{"compound": "thermal ALD cycle PtF6 / purge / Zn(C2H5)2 / purge for Pt on Pt(111)", "system": "doses: 10 Pa for 2 s then 100 Pa for 10 s, with 5 s purges", "method": "a mean-field microkinetic model on r2SCAN+rVV10//rev-vdW-DF2 (worse than guessing on published processes)", "remark": "this model missed its lab check; saturation is unsure, as dense layers rebuild the surface; the cycles deposit an excess of the co-reactant's metal, off the film's composition, with solid C favoured; the co-reactant alone keeps depositing its own metal; the outcome rests on a by-product's vapour pressure, which is very unsure", "net Pt loading per cycle at T = 200 °C [atoms/nm²]": 1.8}